Simulation summary

We ran a search for hops corrected in HSE06 (with a learned potential, which alone relaxed some or all structures) on triclinic CrGaSiO<sub>5</sub> [#2] (remark: here with no correction for the supercell's size) and found that its migration barrier for interstitial H along the easiest path, by HSE06 is 0.71 eV.

When trigonal SnAgSbTe<sub>3</sub> [#156] is calculated with DFT (r2SCAN), the volume is 29.8 Å³/atom.

When rhombohedral Pt<sub>4</sub>ThK [#166] is calculated with DFT (r2SCAN), the volume is 20.0 Å³/atom.

When monoclinic C<sub>4</sub>N<sub>5</sub>S<sub>3</sub> [#14] is calculated with r²SCAN+rVV10, the bulk modulus is 20 GPa.

We ran DFT (r2SCAN) on cubic V<sub>2</sub>Nb<sub>6</sub>O<sub>7</sub> [#225] and found that its largest atomic moment is 1.86 μB, its magnetisation is 0.08 T, its size of the spin polarisation at Fermi level is 15 % and its lead of parallel spins over the best other order is 103 meV per magnetic atom.

We ran evGW0 from r²SCAN on orthorhombic ZnMg<sub>3</sub>O<sub>4</sub> [#65] and found that its least direct gap by evGW0 is 6.25 eV.

We ran r²SCAN+U+rVV10 on SrCaCuO2I2 [P4nc] and found that its largest atomic moment is 0.58 μB, its magnetisation is 0.00 T and its lead of parallel spins over the best other order is -165 meV per magnetic atom.

When orthorhombic PtNiMo [#59] is calculated with DFT (r2SCAN), the bulk modulus is 271 GPa.

We ran DFT (r2SCAN) on tetragonal Sn<sub>3</sub>InNi<sub>4</sub>TaHf<sub>3</sub> [#115] and found that its volume is 18.4 Å³/atom.

We ran r²SCAN+rVV10 on a (10-17)-oriented surface of rhombohedral Al<sub>2</sub>CuAgO<sub>4</sub> [#166] and found that its surface energy is 1.48 J/m2.

We ran r²SCAN+U on monoclinic ZnNi<sub>12</sub>O<sub>14</sub>H<sub>8</sub>F<sub>6</sub> [#12] (remark: the magnetic order is undecided) and found that its largest atomic moment is 1.71 μB, its magnetisation is 0.25 T and its lead of parallel spins over the best other order is -52 meV per magnetic atom.

When a (2 0 1)-oriented surface of monoclinic Sn<sub>4</sub>HfMg<sub>3</sub>I<sub>18</sub> [#5] is calculated with DFT (r2SCAN), the surface energy is 0.07 J/m2.